{"compound": "clean W(110) surface", "system": "reaction MoF6 → MoF5* + F* at a full inhibitor layer of ethanol (bound by EtOH → C2H5O* + ½ H2; 6.7 per nm²), less one molecule per cell,, 1.48 nm² cell, gas at 10 Pa", "method": "transition-state theory on optB88-vdW//r2SCAN+rVV10", "remark": "not checked against measurements; each molecule is taken to wait as the bound ion; from a constrained structure, not a true saddle; the adsorbed precursor is ionized, so this holds only at about one per cell; the inhibitors move aside, over an unknown barrier; the reference layer relaxed to a lower form; the top may be a constrained point on the way into the layer; with estimated vibrations", "log10 of the rate constant from the adsorbed state in s⁻¹ at 400 °C": 3.5}
{"compound": "clean TiN(100) surface", "system": "reaction HfCl4 → HfCl3* + Cl* at a full inhibitor layer of butanal (bound by butanal → C4H7O* + ½ H2; 5.6 per nm²), less one molecule per cell,, 1.78 nm² cell, gas at 10 Pa", "method": "transition-state theory on rev-vdW-DF2//r2SCAN+rVV10", "remark": "not checked against measurements; from a constrained structure, not a true saddle; other bonds change too; the top may be a constrained point on the way into the layer; with estimated vibrations", "log10 of the rate constant from the adsorbed state in s⁻¹ at 250 °C": 5.9}
{"compound": "amorphous HfO2 with 6.7 OH per nm²", "system": "reaction Hf(NMe2)4 → HfC8H24N4(H)* (in which the surface's O-H bond parts, with what it took from the surface in brackets; Hf(NMe2)4 = tetrakis(dimethylamido)hafnium) at a full inhibitor layer of octylphosphonic acid (bound by OctPO3H2 + OH* → PC8H17O3* + H* + H2O; 5.0 per nm²), 1.19 nm² cell, gas at 10 Pa", "method": "transition-state theory on rev-vdW-DF2//r2SCAN+rVV10", "remark": "not checked against measurements; from a constrained structure, not a true saddle; one patch of a glass that a learned potential made; the reference layer relaxed to a lower form; with estimated vibrations", "log10 of the rate constant from the adsorbed state in s⁻¹ at 250 °C": -92.8}
{"compound": "clean Ru(0001) surface", "system": "reaction [C4H12O3Si]* + Ru(tmm)(CO)3 → [C4H12O3Si]Ru(tmm)(CO)2* + CO (Ru(tmm)(CO)3 = tricarbonyl(trimethylenemethane)ruthenium) at a full inhibitor layer of butyltrihydroxysilane (bound by Si(nBu)(OH)3 → SiC4H11O3* + ½ H2; 5.1 per nm²), 1.57 nm² cell, gas at 10 Pa", "method": "transition-state theory on rev-vdW-DF2//r2SCAN+rVV10", "remark": "not checked against measurements; from a constrained structure, not a true saddle; with estimated vibrations", "log10 of the rate constant from the adsorbed state in s⁻¹ at 250 °C": -34.5}
{"compound": "clean Pt(111) surface", "system": "reaction MoO2Cl2 → MoO2Cl* + Cl* at a full inhibitor layer of butylphosphonic acid (bound by BuPO3H2 → PC4H10O3* + ½ H2; 4.8 per nm²), 1.67 nm² cell, gas at 10 Pa", "method": "transition-state theory on rev-vdW-DF2//r2SCAN+rVV10", "remark": "not checked against measurements; from a constrained structure, not a true saddle; the top may be a constrained point on the way into the layer; with estimated vibrations", "log10 of the rate constant from the adsorbed state in s⁻¹ at 400 °C": 0.9}
{"compound": "bare Cu(111)", "system": "reaction HfCl4 → HfCl3* + Cl* at a full inhibitor layer of pyridine (bound by pyridine → C5H4N* + ½ H2; 4.7 per nm²), less one molecule per cell,, 1.48 nm² cell, gas at 10 Pa", "method": "transition-state theory on rev-vdW-DF2//r2SCAN+rVV10", "remark": "not checked against measurements; from a constrained structure, not a true saddle; the inhibitors move aside, over an unknown barrier; the top may be a constrained point on the way into the layer; with estimated vibrations", "log10 of the rate constant from the adsorbed state in s⁻¹ at 250 °C": 10.0, "log10 of the reverse rate constant in s⁻¹ at 250 °C": 12.1}
{"compound": "amorphous Si3N4 with 4.3 NH2 and 4.3 NH per nm²", "system": "reaction N-H* + Ir(MeCp)(chd) → N-Ir(MeCp)(chd·H)* (Ir(MeCp)(chd) = (1,3-cyclohexadiene)(methylcyclopentadienyl)iridium), 1.16 nm² cell, gas at 10 Pa", "method": "transition-state theory on rev-vdW-DF2//r2SCAN+rVV10", "remark": "this method missed its lab check on sticking probabilities; its edge-sharing tetrahedra may be unusually reactive; one patch of a glass that a learned potential made; the saddle may be that of another motion; the slab has a lower form; with estimated vibrations", "log10 of the rate constant from the adsorbed state in s⁻¹ at 250 °C": -6.5}
{"compound": "amorphous Si2N2O with 1.7 NH2, 3.4 OH and 3.4 NH per nm²", "system": "reaction N-H* + Ru(dmbd)(CO)3 → N-Ru(CO)3(dmbd·H)* (Ru(dmbd)(CO)3 = tricarbonyl(2,3-dimethylbutadiene)ruthenium), 1.18 nm² cell, gas at 10 Pa", "method": "transition-state theory on HSE06-D3(BJ)//r2SCAN+rVV10", "remark": "r2SCAN+rVV10 missed its lab check on sticking probabilities; a lower path may exist; its edge-sharing tetrahedra may be unusually reactive; one patch of a glass that a learned potential made; the slab has a lower form; with estimated vibrations", "log10 of the rate constant from the adsorbed state in s⁻¹ at 250 °C": -5.1}
{"compound": "bare cubic-phase TaN(100) with a distortion", "system": "reaction MoCl5 → MoCl4* + Cl* at a full inhibitor layer of butylphosphonic acid (bound by BuPO3H2 → PC4H10O3* + ½ H2; 5.2 per nm²), 1.54 nm² cell, gas at 10 Pa", "method": "transition-state theory on rev-vdW-DF2//r2SCAN+rVV10", "remark": "not checked against measurements; a structure isn't fully relaxed; each molecule is taken to wait as the bound ion; from a constrained structure, not a true saddle; its electronic state is in doubt; the adsorbed precursor is ionized, so this holds only at about one per cell; the ideal slab's distortion is peculiar to this cell; with estimated vibrations", "log10 of the rate constant from the adsorbed state in s⁻¹ at 400 °C": -33.7}
{"compound": "amorphous SiO2 with a methylated surface, used as a model of SiOCH, having 2.8 Si-CH3 and 1.4 OH per square nanometer", "system": "reaction PhPO3H2 → C6H6O3P* + H* (by O-H scission, opening one of the surface's Si-O bonds; PhPO3H2 = phenylphosphonic acid), 1.45 nm² cell, gas at 10 Pa", "method": "transition-state theory on HSE06-D3(BJ)//r2SCAN+rVV10", "remark": "r2SCAN+rVV10 missed its lab check on sticking probabilities; a lower path may exist; one patch of a glass that a learned potential made; the slab may have a lower form; with estimated vibrations", "log10 of the rate constant from the adsorbed state in s⁻¹ at 250 °C": -5.3}
{"compound": "OH-terminated wz-CoO(0001), 5.7 bridge-bonded OH per nm², a model for cobalt's native oxide", "system": "reaction Ru(tmm)(CO)3 → Ru(tmm)(CO)2* + CO (Ru(tmm)(CO)3 = tricarbonyl(trimethylenemethane)ruthenium) at a full inhibitor layer of (dimethylamino)trimethylsilane (bound by SiMe3(NMe2) + H* → SiC3H9* + C2H7N; 2.8 per nm²), 1.40 nm² cell, gas at 10 Pa", "method": "transition-state theory on HSE06-D3(BJ)//r2SCAN+rVV10", "remark": "not checked against measurements; from a constrained structure, not a true saddle; with estimated vibrations", "log10 of the rate constant from the adsorbed state in s⁻¹ at 250 °C": -30.3}
{"compound": "a-InGaZnO4 slab with 6.9 surface OH per nm²", "system": "reaction Ru(tmm)(CO)3 → Ru(tmm)(CO)2* + CO (Ru(tmm)(CO)3 = tricarbonyl(trimethylenemethane)ruthenium) at a full inhibitor layer of aniline (bound by aniline + OH* → C6H6N* + H2O; 4.3 per nm²), less one molecule per cell,, 1.16 nm² cell, gas at 10 Pa", "method": "transition-state theory on rev-vdW-DF2//r2SCAN+rVV10", "remark": "not checked against measurements; a higher saddle may lie on the way; one patch of a glass that a learned potential made; the slab has a lower form; with estimated vibrations", "log10 of the rate constant from the adsorbed state in s⁻¹ at 250 °C": -16.2}
{"compound": "hydroxylated wz-ZnO(0001) slab with a bridging OH surface density of 5.6 nm⁻²", "system": "reaction Hf(NMe2)4 → Hf(NMe2)3* + NMe2* (Hf(NMe2)4 = tetrakis(dimethylamido)hafnium) at a full inhibitor layer of butanethiol (bound by BuSH + OH* → C4H9S* + H2O; 5.5 per nm²), 1.44 nm² cell, gas at 10 Pa", "method": "transition-state theory on optB88-vdW//r2SCAN+rVV10", "remark": "not checked against measurements; from a constrained structure, not a true saddle; the polar slab has an unscreened field; with estimated vibrations", "log10 of the rate constant from the adsorbed state in s⁻¹ at 250 °C": -95.0}
{"compound": "a-Al2O3 slab with 7.2 surface OH per nm²", "system": "reaction MoCl5 → MoCl4* + Cl* at a full inhibitor layer of octylphosphonic acid (bound by OctPO3H2 → OctPO3H2*; 4.5 per nm²), less one molecule per cell,, 1.11 nm² cell, gas at 10 Pa", "method": "transition-state theory on rev-vdW-DF2//r2SCAN+rVV10", "remark": "not checked against measurements; an unconfirmed saddle; one patch of a glass that a learned potential made; the reference layer relaxed to a lower form; the slab has a lower form; with estimated vibrations", "log10 of the rate constant from the adsorbed state in s⁻¹ at 400 °C": -4.4}
{"compound": "amorphous MoO3 with 4.1 OH per nm² (a model of molybdenum's native oxide)", "system": "reaction [C2H5O]* + Ru(tmm)(CO)3 → [C2H5O]Ru(tmm)(CO)2* + CO (Ru(tmm)(CO)3 = tricarbonyl(trimethylenemethane)ruthenium) at a full inhibitor layer of ethanol (bound by EtOH + OH* → C2H5O* + H2O; 3.4 per nm²), less one molecule per cell,, 1.46 nm² cell, gas at 10 Pa", "method": "transition-state theory on HSE06-D3(BJ)//r2SCAN+rVV10", "remark": "not checked against measurements; from a constrained structure, not a true saddle; one patch of a glass that a learned potential made; with estimated vibrations", "log10 of the rate constant from the adsorbed state in s⁻¹ at 250 °C": -7.6}
{"compound": "H/Si(110) (1 H on each first-layer Si)", "system": "reaction Si-H* + Hf(MeCp)2Me(OMe) → Si-Me* + HfH(MeCp)2(OMe) (Hf(MeCp)2Me(OMe) = methoxo(methyl)bis(methylcyclopentadienyl)hafnium), 1.25 nm² cell, gas at 10 Pa", "method": "transition-state theory on rev-vdW-DF2//r2SCAN+rVV10", "remark": "this method missed its lab check on sticking probabilities; with estimated vibrations", "log10 of the rate constant from the adsorbed state in s⁻¹ at 250 °C": -7.5}